{"compound": "WZnAl2", "space_group": "I4/mmm", "method": "r2SCAN meta-GGA", "net transport spin polarization along the majority-spin direction [%]": 0.00, "minimum plasma frequency over all directions [eV]": 2.21, "maximum plasma frequency over all directions [eV]": 2.40, "ρλ product [10⁻¹⁶ Ω m²]": 62.0, "best-axis ρλ product [10⁻¹⁶ Ω m²]": 59.3, "resistivity–mean free path product along the least favorable axis [10⁻¹⁶ Ω m²]": 68.0}
{"compound": "Pd2AgAu", "space_group": "R3m", "method": "r2SCAN meta-GGA", "net transport spin polarization along the majority-spin direction [%]": 0.00, "minimum plasma frequency over all directions [eV]": 4.62, "maximum plasma frequency over all directions [eV]": 5.85, "ρλ product [10⁻¹⁶ Ω m²]": 9.8, "best-axis ρλ product [10⁻¹⁶ Ω m²]": 8.0, "resistivity–mean free path product along the least favorable axis [10⁻¹⁶ Ω m²]": 18.2}
{"compound": "AsSc2Se", "space_group": "P6_3/mmc, hexagonal", "method": "r2SCAN meta-GGA", "net transport spin polarization along the majority-spin direction [%]": 0.00, "minimum plasma frequency over all directions [eV]": 1.91, "maximum plasma frequency over all directions [eV]": 4.19, "ρλ product [10⁻¹⁶ Ω m²]": 17.5, "best-axis ρλ product [10⁻¹⁶ Ω m²]": 13.3, "resistivity–mean free path product along the least favorable axis [10⁻¹⁶ Ω m²]": 47.9}
{"compound": "BiScSe2", "space_group": "R-3m, rhombohedral", "method": "r2SCAN+rVV10", "net transport spin polarization along the majority-spin direction [%]": 0.00, "√⟨v_F²⟩ [10⁵ m/s]": 10.74, "minimum plasma frequency over all directions [eV]": 0.72, "ρλ product [10⁻¹⁶ Ω m²]": 31.6, "best-axis ρλ product [10⁻¹⁶ Ω m²]": 21.3, "resistivity–mean free path product along the least favorable axis [10⁻¹⁶ Ω m²]": 944.2}